Q: What does r2SCAN+rVV10 give for Rb2KLaCl6 (space group P21/c)?
A: The average QTAIM charge of Rb is 0.87 e, the average QTAIM charge of K is 0.86 e, the average QTAIM charge of La is 2.11 e and the average QTAIM charge of Cl is -0.79 e.

Q: What does r²SCAN give for the Fe-Co-Pt compound FeCo₂Pt₈ (space group C2/m, No. 12)?
A: The average QTAIM charge of Fe is 1.01 e, the average QTAIM charge of Co is 0.68 e and the average QTAIM charge of Pt is -0.30 e.

Q: What does r²SCAN give for yttrium zinc carbide (Y₃ZnC) (space group Pm3̄m, No. 221)?
A: The average QTAIM charge of Y is 1.53 e, the average QTAIM charge of Zn is -2.15 e and the average QTAIM charge of C is -2.43 e.

Q: What does r²SCAN give for Ni6RuPt5 (space group Immm)?
A: The average QTAIM charge of Ni is 0.37 e, the average QTAIM charge of Ru is 0.19 e and the average QTAIM charge of Pt is -0.48 e.